DFT results

Mo2GaC, (10-10) thin film, thickness ~8 Å, Sn replacing the outermost Ga atoms
functional: DFT-r2SCAN
work function Φ: 4.29 eV

Cd5STeSe3 (space group Cm)
functional: MACE-MPA-0 (machine-learned potential)
atomic volume: 24.2 Å³/atom